Calculated properties

Crystal, Symmetry, Case, Functional, Result
D022 VPt3, "I4/mmm, no. 139", "(112) surface plane, slab: large", "BEEF-vdW, on RPBE's structures", adsorption energy of C by BEEF-vdW 2.23 eV; adsorption energy of O by BEEF-vdW -0.73 eV; adsorption energy of C less that of O by BEEF-vdW 2.96 eV
trigonal Ni6Rh3Sb7Te5, "P31m, no. 157", "(0001) surface plane, slab: large", "BEEF-vdW, on RPBE's structures", adsorption energy of C by BEEF-vdW 4.40 eV; adsorption energy of CH3 by BEEF-vdW 0.90 eV; adsorption energy of C less that of CH3 by BEEF-vdW 3.49 eV